Computed values

crystal  symmetry  case  functional  remark  result
SnMo3SiN5  R-3m, No. 166  -  r²SCAN+rVV10  -  ρ 7.37 g/cm³; formation energy with respect to competing phases 163 meV per atom; cohesive energy (E_coh) 5.64 eV per atom; D(E_F) 0.24 per eV per atom
Cu3Si3B2  P1  -  r2SCAN meta-GGA  -  ρ 4.82 g/cm³; formation energy with respect to competing phases 104 meV per atom; cohesive energy (E_coh) 4.71 eV per atom; D(E_F) 0.18 per eV per atom
Sc4AlN5  Pmn21, No. 31  -  r2SCAN meta-GGA  -  ρ 4.11 g/cm³; formation energy with respect to competing phases 35 meV per atom
LiMoO3  R3c, No. 161  -  r2SCAN meta-GGA  -  ΔH_f -2.19 eV per atom
Zn3Fe2Al4Te12  Cm, No. 8  -  r²SCAN+rVV10  the magnetic order is undecided  net spin moment 0.00 μB/atom
K4LiTi5F20  Cmmm, No. 65  -  r²SCAN+U  the magnetic order is undecided  net spin moment 0.03 μB/atom
Co4Pd4SnGe3  Amm2  double counting: fixed, bands: pbesol, kelvin: 600  PBEsol+DMFT at 600 K with a fixed double counting  -  relative DMFT spectral weight of the magnetic ions at the poorer gap edge (taken as 0 for no gap or a gap set by a wide band) 0.00 %
Mg3AgSb3  P3m1, No. 156  -  r²SCAN+rVV10  -  volume per atom 25.1 Å³ per atom